Simulation summary

normal, non-defective Si-O bond near the interface of HfO2/SiO2 on silicon(110), 1.0 Å into the amorphous SiO2 from interface 1, the upper (110) face of Si against SiO2, total charge 0, reaction: among the atoms of Si-O + H2, a step that breaks H-H and forms O-H and Si-H by HISS (remark: one path at one site in one model; a more direct path may be much lower; may include a change elsewhere in the stack; the reactants have a lower arrangement; not checked against measurements) => forward barrier 1.56 eV
silicon dangling bond with C_2O back-bonds near the interface of a SiO2 layer on 3C-SiC(001), 0.8 Å into the 3C-SiC from interface 1, total charge +1, reaction: Si-H + H on an anion → bare Si + H2 by DFT-HSE06 (remark: one path at one site in one model; a higher saddle may be missing; this method missed its lab check) => forward barrier 1.29 eV, reverse barrier 1.05 eV
Ge dangling bond back-bonded to three O atoms near the GeO2/Ge(001) interface, 3.7 Å into the amorphous GeO2 from interface 2, total charge 0, reaction: Ge-H + HCl → Ge-Cl + H2 by RPBE (remark: one path at one site in one model; an end point may not be fully relaxed; the reactants have a lower arrangement; not checked against measurements) => forward barrier 2.43 eV, reaction energy (final less initial state) 0.77 eV
a Si dangling bond (backed by three O) near the interface of SiO2 on Si(001) (model 3), 3.6 Å into the amorphous SiO2 from interface 2, total charge 0, reaction: Si-H + H2O → Si-OH + H2 by r²SCAN+rVV10 (remark: one path at one site in one model; not checked against measurements) => forward barrier 1.50 eV, reverse barrier 2.19 eV, reaction energy (final less initial state) -0.68 eV
V_O near the a-HfO2/a-SiO2 interface, model 2, 0.6 Å into the amorphous SiO2 from interface 1, total charge 0, reaction: the O vacancy + H2 → 2 H on its cations by r²SCAN+rVV10 (remark: one path at one site in one model; the bonds that change differ from those named; not checked against measurements) => forward barrier 2.20 eV, reverse barrier 2.57 eV, reaction energy (final less initial state) -0.37 eV
a Si dangling bond (backed by two O and one Si) near the interface of SiO2 on Si0.75Ge0.25(110) strained to Si, 1.4 Å into the amorphous SiO2 from interface 1, total charge 0, reaction: Si-F + H2O → Si-OH + HF by DFT-r2SCAN (remark: one path at one site in one model; an end point may not be fully relaxed; more than one step, with one saddle converged; the reactants have a lower arrangement; not checked against measurements) => forward barrier 0.54 eV
Ga DB backed by three As atoms near the In0.5Ga0.5As(110)/Al2O3 interface, 1.2 Å into the In0.5Ga0.5As from interface 1, the upper (110) face of In0.5Ga0.5As against Al2O3, total charge 0, reaction: Ga• + NH3 → Ga-NH2 + H by DFT-r2SCAN (remark: one path at one site in one model; the released atom ends up bonded, not free; not checked against measurements) => forward barrier 1.04 eV
Si₂Ge≡Ge• centre near the SiO2/relaxed Si0.5Ge0.5(001) interface, 0.9 Å into the Si0.5Ge0.5 from interface 1, total charge 0, reaction: Ge-H + HF → Ge-F + H2 by r²SCAN+rVV10 (remark: one path at one site in one model; not checked against measurements) => forward barrier 1.79 eV, reverse barrier 0.91 eV, reaction energy (final less initial state) 0.88 eV